EAM (force field) run on ZrTa4Mo in No. 38, -1.5% equibiaxial strain in (010) finished: energy relative to the unstrained cell = 5.471 meV/atom, mean in-plane stress, positive in tension = -3.154 GPa
DFT-PBEsol run on Ag6Ge2O7 in No. 4, ε_[001] = -1%, uniaxial finished: energy relative to the unstrained cell = 0.090 meV/atom, uniaxial stress, positive in tension = -0.233 GPa